Simulation summary

RPBE ΔSCF on r2SCAN+rVV10 geometries predicts that a surface Ru atom (bonded to O and 9 Ru, and to Ru of the adsorbate; 1.1 Å below the adsorbate-free surface's top heavy atom; one of 2 alike) beside intact adsorbed (benzene)(1,3-cyclohexadiene)ruthenium on Ru(0001), with a quarter layer of O in hcp hollows (2×2) (coverage 0.99 per nm²) (remark: its lab check passed, but had no case like this; partly dissociated, with a bond stretched by over 18%; at best metastable, as a reacted form is lower) has a Ru 3d5/2 core-level binding energy (CLBE, Fermi-level reference, aligned to one measured peak) of 280.05 eV and a ruthenium 3d5/2 core-electron binding energy shift (ΔCEBE) from the same level in the substrate of 0.06 eV.

PBEsol ΔSCF on r2SCAN+rVV10 geometries predicts that a Ru atom (bonded to 10 C) of intact adsorbed Ru(EtCp)2 on hydroxylated (1̄11) face of monoclinic-phase ZrO₂ bearing 4.5 bridging OH groups per square nanometer (adsorbed at an areal density of 0.75/nm²) (remark: its lab check passed, but had no case like this; its calibration, in a metal, may not carry over; less sure for a transition metal in a compound) has a binding energy E_b of the ruthenium 3d5/2 level with respect to the vacuum level of the surface without adsorbates (calibrated to one measured line) of 284.92 eV.